Relaxed structures from a DFT study of these cases:
- H2 adsorbed on amorphous MoO3 with 4.1 OH per nm² (a model of molybdenum's native oxide), carrying the product of MoOCl4 → MoOCl3* + Cl*
- the reaction MoOCl3* + H2 → MoHOCl2* + HCl on amorphous MoO3 with 4.1 OH per nm² (a model of molybdenum's native oxide), carrying the product of MoOCl4 → MoOCl3* + Cl*
- the reaction MoOCl3* + H2 → MoHCl3(OH)* on amorphous MoO3 with 4.1 OH per nm² (a model of molybdenum's native oxide), carrying the product of MoOCl4 → MoOCl3* + Cl*

They can include metastable forms and reference structures, such as a clean host or a free molecule. Learned potentials proposed many of the starting structures, and made any amorphous part.

A slab (Cl4H8Mo25O76), relaxed in r2SCAN+rVV10 with the first 43 atoms held:
113
Lattice="13 0 0 -6.5 11.2583 0 0 0 32.5" pbc="T T F"
O -2.151 4.494 6
O -0.95 9.185 7.229
O 8.567 1.091 7.396
Mo -2.117 4.834 7.626
O -1.539 6.527 7.747
O 6.435 5.624 7.984
O 9.152 5.327 8.115
O -0.499 4.087 8.322
O 10.257 3.019 8.43
O 5.813 8.746 8.506
O 2.169 2.164 8.592
O 3.189 4.625 8.637
Mo -1.074 8.255 8.609
O 0.763 7.199 8.722
Mo 8.963 1.84 8.828
O 2.924 8.847 8.979
O 7.749 3.328 9.081
Mo 7.602 5.463 9.164
O -2.623 8.65 9.317
O 4.824 2.537 9.488
Mo 2.947 3.269 9.6
O 0.022 9.267 9.84
O 9.829 0.616 9.915
O -0.38 1.605 9.937
O 7.693 7.056 9.885
Mo 1.635 8.255 9.87
Mo -0.291 3.282 9.985
O -5.095 9.765 10.029
O 7.378 1.193 10.089
Mo 6.277 8.704 10.109
O -2.503 11.09 10.23
Mo 6.331 2.698 10.397
O 1.331 3.843 10.587
O 6.424 4.612 10.554
O -1.199 6.78 10.633
O 5.244 7.024 10.683
O 5.21 9.742 10.908
Mo -3.538 9.984 10.949
O 9.081 5.018 10.977
O -1.529 3.874 11.064
O 2.178 7.141 11.236
O 3.85 4.557 11.278
O 2.118 9.838 11.312
O 3.035 2.047 11.438
Mo 9.013 0.253 11.618
O 9.049 2.443 11.669
Mo 4.916 5.756 11.892
O -2.685 8.607 11.989
O 5.961 2.438 12.052
Mo 9.664 4.014 12.264
Mo -1.499 7.243 12.254
O -4.087 10.895 12.348
O 7.15 8.297 12.383
O 10.31 0.211 12.665
O 7.52 0.508 12.835
O 0.151 7.736 12.781
O 0.829 2.023 12.984
O -2.16 5.778 12.991
Mo 2.724 1.71 13.12
O 6.111 5.146 13.105
O 3.913 6.68 13.081
Mo 1.972 7.034 13.211
O 11.08 3.084 13.459
O 4.537 0.743 13.626
O 8.581 4.377 13.575
O 1.469 5.532 13.771
O 3.291 3.105 13.86
Mo 6.272 1.164 13.981
Mo 7.094 8.393 14.117
Mo -0.547 2.239 14.228
O -1.897 8.081 14.486
O 2.158 8.118 14.527
O 6.568 2.837 14.622
O 5.688 9.29 14.662
H -2.344 5.376 14.807
O -4.471 9.14 14.805
O 11.882 0.728 14.929
O 2.097 0.787 14.883
Mo 6.798 4.727 14.937
O 7.189 6.729 14.851
H -2.292 10.858 14.938
H 2.804 9.445 15.086
O 6.567 0.215 15.33
O 3.277 10.284 15.366
O 0.034 3.172 15.496
O -2.328 4.806 15.599
O 5.381 4.931 15.792
O -2.502 10.49 15.828
H 8.492 6.914 15.932
Mo -2.546 8.506 16.021
O 8.056 4.609 16.186
Mo 4.834 10.436 16.29
O -3.644 6.986 16.406
Mo -4.438 11.173 16.45
O -6.155 10.752 16.658
Cl 0.747 6.003 16.822
O -1.316 8.136 17.128
Mo 9.849 4.792 17.247
O 4.876 9.049 17.219
H 10.633 1.386 17.445
O -3.847 9.469 17.431
O 10.849 0.437 17.532
O 2.384 1.081 17.599
O 9.997 3.159 17.633
H -4.493 8.955 17.93
O -1.764 5.565 18.12
Mo -0.278 6.67 18.756
Cl 8.383 5.55 18.871
Cl 1.123 8.452 18.96
O 0.399 5.629 19.846
Cl -1.882 7.682 20.059
H 2.752 3.577 22.555
H 2.575 4.079 23.071

A slab (Cl4H8Mo25O76), relaxed in r2SCAN+rVV10 with the first 43 atoms held:
113
Lattice="13 0 0 -6.5 11.2583 0 0 0 32.5" pbc="T T F"
O -2.151 4.494 6
O -0.95 9.185 7.229
O 8.567 1.091 7.396
Mo -2.117 4.834 7.626
O -1.539 6.527 7.747
O 6.435 5.624 7.984
O 9.152 5.327 8.115
O -0.499 4.087 8.322
O 10.257 3.019 8.43
O 5.813 8.746 8.506
O 2.169 2.164 8.592
O 3.189 4.625 8.637
Mo -1.074 8.255 8.609
O 0.763 7.199 8.722
Mo 8.963 1.84 8.828
O 2.924 8.847 8.979
O 7.749 3.328 9.081
Mo 7.602 5.463 9.164
O -2.623 8.65 9.317
O 4.824 2.537 9.488
Mo 2.947 3.269 9.6
O 0.022 9.267 9.84
O 9.829 0.616 9.915
O -0.38 1.605 9.937
O 7.693 7.056 9.885
Mo 1.635 8.255 9.87
Mo -0.291 3.282 9.985
O -5.095 9.765 10.029
O 7.378 1.193 10.089
Mo 6.277 8.704 10.109
O -2.503 11.09 10.23
Mo 6.331 2.698 10.397
O 1.331 3.843 10.587
O 6.424 4.612 10.554
O -1.199 6.78 10.633
O 5.244 7.024 10.683
O 5.21 9.742 10.908
Mo -3.538 9.984 10.949
O 9.081 5.018 10.977
O -1.529 3.874 11.064
O 2.178 7.141 11.236
O 3.85 4.557 11.278
O 2.118 9.838 11.312
O 3.035 2.047 11.439
Mo 9.012 0.253 11.618
O 9.049 2.443 11.67
Mo 4.916 5.756 11.892
O -2.686 8.606 11.989
O 5.961 2.438 12.052
Mo 9.664 4.014 12.264
Mo -1.499 7.243 12.254
O -4.087 10.895 12.348
O 7.152 8.298 12.385
O 10.309 0.212 12.665
O 7.52 0.508 12.835
O 0.151 7.736 12.781
O 0.829 2.022 12.983
O -2.159 5.778 12.991
Mo 2.724 1.71 13.12
O 6.111 5.146 13.105
O 3.913 6.68 13.081
Mo 1.971 7.034 13.211
O 11.08 3.084 13.458
O 4.536 0.743 13.627
O 8.581 4.378 13.575
O 1.469 5.532 13.77
O 3.291 3.105 13.86
Mo 6.272 1.164 13.981
Mo 7.094 8.394 14.119
Mo -0.548 2.239 14.228
O -1.898 8.081 14.487
O 2.157 8.118 14.528
O 6.568 2.837 14.622
O 5.686 9.29 14.662
H -2.344 5.376 14.807
O -4.473 9.142 14.81
O 11.881 0.728 14.929
O 2.096 0.787 14.883
Mo 6.798 4.727 14.937
O 7.19 6.73 14.851
H -2.293 10.858 14.94
H 2.803 9.445 15.086
O 6.568 0.215 15.33
O 3.275 10.285 15.366
O 0.034 3.171 15.496
O -2.328 4.806 15.599
O 5.381 4.931 15.792
O -2.503 10.49 15.83
H 8.494 6.913 15.931
Mo -2.545 8.506 16.023
O 8.056 4.61 16.186
Mo 4.832 10.436 16.291
O -3.644 6.986 16.406
Mo -4.439 11.173 16.45
O -6.157 10.752 16.658
Cl 0.747 6 16.822
O -1.316 8.134 17.13
Mo 9.849 4.791 17.247
O 4.875 9.048 17.219
H 10.632 1.386 17.445
O -3.847 9.469 17.43
O 10.848 0.437 17.532
O 2.383 1.08 17.599
O 9.997 3.157 17.631
H -4.494 8.955 17.928
O -1.763 5.562 18.12
Mo -0.277 6.667 18.756
Cl 8.384 5.547 18.872
Cl 1.123 8.449 18.959
O 0.401 5.625 19.845
Cl -1.88 7.677 20.062
H 3.268 3.73 22.129
H 2.793 3.829 22.69

A slab (Cl3H7Mo25O76), relaxed in r2SCAN+rVV10 with the first 43 atoms held:
111
Lattice="13 0 0 -6.5 11.2583 0 0 0 32.5" pbc="T T F"
O -2.151 4.494 6
O -0.95 9.185 7.229
O 8.567 1.091 7.396
Mo -2.117 4.834 7.626
O -1.539 6.527 7.747
O 6.435 5.624 7.984
O 9.152 5.327 8.115
O -0.499 4.087 8.322
O 10.257 3.019 8.43
O 5.813 8.746 8.506
O 2.169 2.164 8.592
O 3.189 4.625 8.637
Mo -1.074 8.255 8.609
O 0.763 7.199 8.722
Mo 8.963 1.84 8.828
O 2.924 8.847 8.979
O 7.749 3.328 9.081
Mo 7.602 5.463 9.164
O -2.623 8.65 9.317
O 4.824 2.537 9.488
Mo 2.947 3.269 9.6
O 0.022 9.267 9.84
O 9.829 0.616 9.915
O -0.38 1.605 9.937
O 7.693 7.056 9.885
Mo 1.635 8.255 9.87
Mo -0.291 3.282 9.985
O -5.095 9.765 10.029
O 7.378 1.193 10.089
Mo 6.277 8.704 10.109
O -2.503 11.09 10.23
Mo 6.331 2.698 10.397
O 1.331 3.843 10.587
O 6.424 4.612 10.554
O -1.199 6.78 10.633
O 5.244 7.024 10.683
O 5.21 9.742 10.908
Mo -3.538 9.984 10.949
O 9.081 5.018 10.977
O -1.529 3.874 11.064
O 2.178 7.141 11.236
O 3.85 4.557 11.278
O 2.118 9.838 11.312
O 3.039 2.047 11.44
Mo 9.02 0.252 11.621
O 9.055 2.44 11.666
Mo 4.913 5.759 11.892
O -2.688 8.605 11.991
O 5.964 2.439 12.053
Mo 9.664 4.012 12.263
Mo -1.502 7.241 12.253
O -4.084 10.897 12.348
O 7.152 8.307 12.391
O 10.314 0.205 12.671
O 7.531 0.515 12.838
O 0.146 7.744 12.774
O 0.849 2.032 13.009
O -2.16 5.77 12.985
Mo 2.742 1.71 13.124
O 6.114 5.155 13.103
O 3.914 6.686 13.081
Mo 1.982 7.09 13.214
O 11.087 3.075 13.45
O 4.551 0.734 13.621
O 8.579 4.37 13.575
O 3.318 3.105 13.858
O 1.482 5.633 13.888
Mo 6.28 1.171 13.981
Mo 7.102 8.402 14.125
Mo -0.531 2.271 14.245
O 2.191 8.265 14.442
O -1.899 8.047 14.489
O 6.555 2.848 14.622
O 5.698 9.304 14.676
H -2.372 5.378 14.775
O -4.466 9.151 14.811
O 2.137 0.785 14.896
Mo 6.79 4.738 14.936
O 7.203 6.733 14.855
H -2.256 10.818 14.94
O 11.925 0.766 14.975
H 2.836 9.54 15.068
O 6.583 0.228 15.334
O 3.315 10.353 15.409
O 0.04 3.246 15.489
O -2.365 4.784 15.55
O 5.37 4.95 15.784
O -2.464 10.458 15.832
H 8.518 6.904 15.941
Mo -2.504 8.47 16.045
O 8.039 4.606 16.194
Mo 4.879 10.453 16.325
O -3.626 6.967 16.429
Mo -4.392 11.153 16.45
H -0.083 5.978 16.624
O -6.111 10.737 16.672
O -1.246 8.094 17.112
Mo 9.852 4.737 17.216
O 4.901 9.051 17.235
O -3.807 9.441 17.436
H 10.671 1.385 17.479
Cl 1.788 7.491 17.549
O 10.918 0.442 17.584
O 2.445 1.049 17.607
O 9.998 3.092 17.558
H -4.474 8.926 17.905
O -1.696 5.467 18.02
Mo 0.056 6.27 18.296
O 0.828 4.916 18.851
Cl 8.46 5.479 18.904
Cl -0.777 7.507 20.03

A slab (Cl3H7Mo25O76), relaxed in r2SCAN+rVV10 with the first 43 atoms held:
111
Lattice="13 0 0 -6.5 11.2583 0 0 0 32.5" pbc="T T F"
O -2.15 4.494 6
O -0.95 9.185 7.229
O 8.567 1.091 7.396
Mo -2.117 4.834 7.626
O -1.539 6.527 7.747
O 6.435 5.624 7.984
O 9.152 5.327 8.115
O -0.499 4.086 8.322
O 10.257 3.019 8.43
O 5.812 8.746 8.506
O 2.169 2.164 8.592
O 3.189 4.625 8.637
Mo -1.074 8.255 8.609
O 0.763 7.199 8.722
Mo 8.962 1.84 8.828
O 2.924 8.847 8.979
O 7.749 3.328 9.081
Mo 7.602 5.463 9.164
O -2.623 8.65 9.317
O 4.824 2.537 9.488
Mo 2.947 3.269 9.6
O 0.022 9.267 9.84
O 9.829 0.616 9.915
O -0.38 1.605 9.937
O 7.693 7.056 9.885
Mo 1.635 8.255 9.87
Mo -0.29 3.282 9.985
O -5.095 9.765 10.029
O 7.378 1.193 10.089
Mo 6.277 8.704 10.109
O -2.503 11.09 10.23
Mo 6.331 2.698 10.397
O 1.331 3.843 10.587
O 6.424 4.612 10.554
O -1.199 6.78 10.633
O 5.244 7.024 10.683
O 5.21 9.742 10.908
Mo -3.538 9.984 10.949
O 9.081 5.018 10.977
O -1.529 3.874 11.064
O 2.178 7.141 11.236
O 3.85 4.557 11.278
O 2.118 9.838 11.312
O 3.034 2.049 11.464
Mo 9.025 0.251 11.623
O 9.076 2.457 11.717
Mo 4.904 5.766 11.887
O -2.723 8.585 11.959
O 5.967 2.435 12.053
Mo 9.668 4.046 12.292
Mo -1.496 7.25 12.251
O 7.122 8.27 12.353
O -4.091 10.894 12.354
O 10.326 0.202 12.666
O 0.18 7.749 12.74
O 7.54 0.517 12.848
O -2.144 5.787 12.962
Mo 2.743 1.672 13.139
O 0.859 2.034 13.061
O 6.137 5.146 13.062
O 3.92 6.687 13.082
Mo 1.969 7.098 13.217
O 11.097 3.162 13.536
O 4.57 0.686 13.603
O 8.621 4.397 13.651
O 3.349 3.04 13.905
O 1.492 5.634 13.893
Mo 6.276 1.163 13.98
Mo 7.086 8.38 14.084
Mo -0.512 2.325 14.293
O -1.79 8.123 14.362
O 2.207 8.261 14.455
O 6.497 2.858 14.624
O 5.698 9.32 14.636
O -4.436 9.081 14.709
O 7.136 6.723 14.827
O 2.179 0.706 14.932
Mo 6.632 4.743 14.931
H -2.201 10.712 14.948
O 11.956 0.817 15.014
H 2.848 9.56 15.029
O 6.589 0.24 15.345
H 10.039 4.175 15.32
O 3.344 10.371 15.354
O 0.093 3.283 15.536
O 5.14 4.985 15.627
H 8.639 6.726 15.6
O -2.425 10.33 15.823
Mo -2.448 8.322 15.937
O -3.488 6.729 16.065
O 10.189 3.937 16.25
O 7.732 4.67 16.328
Mo 4.904 10.395 16.285
Mo -4.356 10.982 16.426
O -6.088 10.584 16.632
H -0.553 5.506 16.828
O -1.203 7.882 16.997
O 4.796 9.015 17.216
H 11.045 1.379 17.303
O -3.801 9.18 17.304
Cl 1.64 6.728 17.384
O 11.026 0.443 17.546
Mo 9.32 4.873 17.637
O 2.492 0.799 17.654
H -4.434 8.599 17.761
O -2.16 5.595 18.29
Mo -0.247 6.077 18.397
Cl 7.885 6.487 18.569
O 9.019 3.613 18.682
O 0.242 4.697 19.168
Cl -0.781 7.681 19.934

A slab (Cl4H8Mo25O76), relaxed in r2SCAN+rVV10 with the first 43 atoms held:
113
Lattice="13 0 0 -6.5 11.2583 0 0 0 30" pbc="T T F"
O -2.151 4.494 6
O -0.95 9.185 7.229
O 8.567 1.091 7.396
Mo -2.117 4.834 7.626
O -1.539 6.527 7.747
O 6.435 5.624 7.984
O 9.152 5.327 8.115
O -0.499 4.087 8.322
O 10.257 3.019 8.43
O 5.813 8.746 8.506
O 2.169 2.164 8.592
O 3.189 4.625 8.637
Mo -1.074 8.255 8.609
O 0.763 7.199 8.722
Mo 8.963 1.84 8.828
O 2.924 8.847 8.979
O 7.749 3.328 9.081
Mo 7.602 5.463 9.164
O -2.623 8.65 9.317
O 4.824 2.537 9.488
Mo 2.947 3.269 9.6
O 0.022 9.267 9.84
O 9.829 0.616 9.915
O -0.38 1.605 9.937
O 7.693 7.056 9.885
Mo 1.635 8.255 9.87
Mo -0.291 3.282 9.985
O -5.095 9.765 10.029
O 7.378 1.193 10.089
Mo 6.277 8.704 10.109
O -2.503 11.09 10.23
Mo 6.331 2.698 10.397
O 1.331 3.843 10.587
O 6.424 4.612 10.554
O -1.199 6.78 10.633
O 5.244 7.024 10.683
O 5.21 9.742 10.908
Mo -3.538 9.984 10.949
O 9.081 5.018 10.977
O -1.529 3.874 11.064
O 2.178 7.141 11.236
O 3.85 4.557 11.278
O 2.118 9.838 11.312
O 3.035 2.047 11.439
Mo 9.012 0.253 11.618
O 9.049 2.443 11.669
Mo 4.916 5.756 11.891
O -2.685 8.607 11.991
O 5.961 2.438 12.052
Mo 9.664 4.014 12.264
Mo -1.498 7.243 12.254
O -4.087 10.895 12.348
O 7.152 8.298 12.383
O 10.309 0.212 12.665
O 7.52 0.508 12.835
O 0.151 7.736 12.781
O 0.83 2.023 12.983
O -2.16 5.778 12.991
Mo 2.725 1.71 13.121
O 6.111 5.147 13.105
O 3.913 6.679 13.081
Mo 1.971 7.032 13.211
O 11.08 3.084 13.458
O 4.537 0.743 13.626
O 8.581 4.377 13.575
O 1.468 5.529 13.768
O 3.292 3.107 13.859
Mo 6.272 1.165 13.981
Mo 7.095 8.392 14.117
Mo -0.548 2.237 14.227
O -1.896 8.082 14.491
O 2.156 8.114 14.529
O 6.568 2.838 14.622
O 5.686 9.286 14.663
H -2.343 5.375 14.806
O 7.196 6.728 14.85
O -4.473 9.144 14.805
O 11.881 0.725 14.925
O 2.098 0.788 14.884
Mo 6.8 4.728 14.936
H -2.29 10.855 14.942
H 2.803 9.442 15.086
O 6.568 0.216 15.331
O 3.275 10.282 15.365
O 0.032 3.167 15.498
O -2.328 4.804 15.598
O 5.383 4.933 15.791
O -2.502 10.489 15.832
H 8.497 6.912 15.928
Mo -2.542 8.505 16.028
O 8.057 4.608 16.187
Mo 4.832 10.434 16.288
O -3.642 6.985 16.408
Mo -4.439 11.171 16.449
O -6.156 10.751 16.655
Cl 0.75 5.997 16.821
O -1.312 8.136 17.134
Mo 9.849 4.787 17.245
O 4.874 9.048 17.219
H 10.632 1.386 17.441
O -3.848 9.466 17.43
O 10.848 0.437 17.527
O 2.383 1.077 17.6
O 9.997 3.153 17.627
H -4.497 8.952 17.925
O -1.762 5.558 18.119
Mo -0.273 6.653 18.76
Cl 8.387 5.542 18.873
Cl 1.133 8.43 18.969
O 0.4 5.604 19.845
Cl -1.875 7.663 20.067
H 4.447 2.312 22.544
H 4.138 2.474 23.198

A slab (Cl4H8Mo25O76), relaxed in r2SCAN+rVV10 with the first 43 atoms held:
113
Lattice="13 0 0 -6.5 11.2583 0 0 0 30" pbc="T T F"
O -2.151 4.494 6
O -0.95 9.185 7.229
O 8.567 1.091 7.396
Mo -2.117 4.834 7.626
O -1.539 6.527 7.747
O 6.435 5.624 7.984
O 9.152 5.327 8.115
O -0.499 4.087 8.322
O 10.257 3.019 8.43
O 5.813 8.746 8.506
O 2.169 2.164 8.592
O 3.189 4.625 8.637
Mo -1.074 8.255 8.609
O 0.763 7.199 8.722
Mo 8.963 1.84 8.828
O 2.924 8.847 8.979
O 7.749 3.328 9.081
Mo 7.602 5.463 9.164
O -2.623 8.65 9.317
O 4.824 2.537 9.488
Mo 2.947 3.269 9.6
O 0.022 9.267 9.84
O 9.829 0.616 9.915
O -0.38 1.605 9.937
O 7.693 7.056 9.885
Mo 1.635 8.255 9.87
Mo -0.291 3.282 9.985
O -5.095 9.765 10.029
O 7.378 1.193 10.089
Mo 6.277 8.704 10.109
O -2.503 11.09 10.23
Mo 6.331 2.698 10.397
O 1.331 3.843 10.587
O 6.424 4.612 10.554
O -1.199 6.78 10.633
O 5.244 7.024 10.683
O 5.21 9.742 10.908
Mo -3.538 9.984 10.949
O 9.081 5.018 10.977
O -1.529 3.874 11.064
O 2.178 7.141 11.236
O 3.85 4.557 11.278
O 2.118 9.838 11.312
O 3.035 2.047 11.438
Mo 9.012 0.253 11.618
O 9.049 2.443 11.67
Mo 4.916 5.756 11.892
O -2.686 8.606 11.989
O 5.961 2.438 12.052
Mo 9.664 4.014 12.264
Mo -1.499 7.243 12.254
O -4.087 10.895 12.348
O 7.151 8.297 12.384
O 10.309 0.212 12.665
O 7.52 0.508 12.835
O 0.151 7.736 12.781
O 0.829 2.022 12.983
O -2.159 5.778 12.991
Mo 2.724 1.71 13.12
O 6.111 5.146 13.105
O 3.913 6.68 13.081
Mo 1.971 7.034 13.211
O 11.08 3.085 13.458
O 4.536 0.743 13.627
O 8.581 4.378 13.576
O 1.469 5.532 13.771
O 3.292 3.106 13.859
Mo 6.272 1.164 13.981
Mo 7.095 8.393 14.118
Mo -0.547 2.24 14.228
O -1.897 8.082 14.487
O 2.158 8.118 14.527
O 6.569 2.837 14.622
O 5.688 9.292 14.662
H -2.343 5.376 14.808
O -4.47 9.14 14.807
O 11.881 0.729 14.929
O 2.097 0.788 14.884
Mo 6.798 4.727 14.937
O 7.188 6.73 14.851
H -2.293 10.857 14.939
H 2.804 9.445 15.086
O 6.568 0.215 15.33
O 3.276 10.284 15.367
O 0.035 3.172 15.496
O -2.327 4.806 15.6
O 5.381 4.93 15.791
O -2.503 10.49 15.829
H 8.494 6.914 15.929
Mo -2.546 8.507 16.022
O 8.055 4.61 16.186
Mo 4.833 10.437 16.291
O -3.644 6.986 16.405
Mo -4.438 11.174 16.451
O -6.156 10.754 16.658
Cl 0.746 6.004 16.821
O -1.318 8.136 17.13
Mo 9.848 4.792 17.247
O 4.877 9.05 17.22
H 10.632 1.387 17.445
O -3.848 9.469 17.428
O 10.849 0.438 17.532
O 2.385 1.081 17.6
O 9.996 3.159 17.632
H -4.495 8.955 17.927
O -1.763 5.565 18.12
Mo -0.278 6.67 18.756
Cl 8.383 5.55 18.871
Cl 1.123 8.451 18.959
O 0.4 5.627 19.845
Cl -1.88 7.68 20.062
H -1.672 3.028 23.954
H 10.987 2.964 24.609

A slab (Cl4H6Mo25O76), relaxed in r2SCAN+rVV10 with the first 43 atoms held:
111
Lattice="13 0 0 -6.5 11.2583 0 0 0 30" pbc="T T F"
O -2.151 4.494 6
O -0.95 9.185 7.229
O 8.567 1.091 7.396
Mo -2.117 4.834 7.626
O -1.539 6.527 7.747
O 6.435 5.624 7.984
O 9.152 5.327 8.115
O -0.499 4.087 8.322
O 10.257 3.019 8.43
O 5.813 8.746 8.506
O 2.169 2.164 8.592
O 3.189 4.625 8.637
Mo -1.074 8.255 8.609
O 0.763 7.199 8.722
Mo 8.963 1.84 8.828
O 2.924 8.847 8.979
O 7.749 3.328 9.081
Mo 7.602 5.463 9.164
O -2.623 8.65 9.317
O 4.824 2.537 9.488
Mo 2.947 3.269 9.6
O 0.022 9.267 9.84
O 9.829 0.616 9.915
O -0.38 1.605 9.937
O 7.693 7.056 9.885
Mo 1.635 8.255 9.87
Mo -0.291 3.282 9.985
O -5.095 9.765 10.029
O 7.378 1.193 10.089
Mo 6.277 8.704 10.109
O -2.503 11.09 10.23
Mo 6.331 2.698 10.397
O 1.331 3.843 10.587
O 6.424 4.612 10.554
O -1.199 6.78 10.633
O 5.244 7.024 10.683
O 5.21 9.742 10.908
Mo -3.538 9.984 10.949
O 9.081 5.018 10.977
O -1.529 3.874 11.064
O 2.178 7.141 11.236
O 3.85 4.557 11.278
O 2.118 9.838 11.312
O 3.036 2.047 11.439
Mo 9.012 0.253 11.618
O 9.049 2.443 11.669
Mo 4.916 5.756 11.892
O -2.685 8.607 11.99
O 5.961 2.438 12.052
Mo 9.664 4.014 12.264
Mo -1.498 7.243 12.254
O -4.087 10.895 12.348
O 7.152 8.298 12.384
O 10.309 0.212 12.665
O 7.52 0.508 12.835
O 0.151 7.736 12.781
O 0.829 2.023 12.984
O -2.16 5.778 12.991
Mo 2.724 1.71 13.12
O 6.11 5.146 13.105
O 3.913 6.68 13.081
Mo 1.972 7.034 13.211
O 11.08 3.085 13.459
O 4.536 0.743 13.627
O 8.581 4.377 13.575
O 1.469 5.531 13.77
O 3.292 3.106 13.859
Mo 6.272 1.164 13.981
Mo 7.095 8.393 14.118
Mo -0.548 2.239 14.228
O -1.897 8.081 14.488
O 2.157 8.117 14.528
O 6.568 2.837 14.622
O 5.689 9.29 14.663
H -2.343 5.377 14.806
O -4.47 9.14 14.809
O 11.881 0.728 14.928
O 2.096 0.787 14.883
Mo 6.798 4.727 14.937
O 7.19 6.729 14.85
H -2.293 10.859 14.941
H 2.804 9.445 15.086
O 6.568 0.215 15.33
O 3.277 10.284 15.366
O 0.033 3.171 15.497
O -2.327 4.807 15.598
O 5.381 4.931 15.791
O -2.503 10.491 15.83
H 8.493 6.913 15.931
Mo -2.546 8.507 16.023
O 8.056 4.61 16.185
Mo 4.833 10.437 16.291
O -3.645 6.986 16.407
Mo -4.439 11.175 16.451
O -6.157 10.754 16.658
Cl 0.747 6.002 16.821
O -1.318 8.135 17.132
Mo 9.85 4.79 17.246
O 4.876 9.049 17.22
H 10.631 1.387 17.444
O -3.848 9.471 17.43
O 10.847 0.437 17.531
O 2.383 1.083 17.6
O 9.998 3.157 17.628
H -4.496 8.957 17.928
O -1.763 5.561 18.121
Mo -0.277 6.666 18.756
Cl 8.386 5.544 18.873
Cl 1.124 8.448 18.96
O 0.402 5.623 19.845
Cl -1.879 7.674 20.064
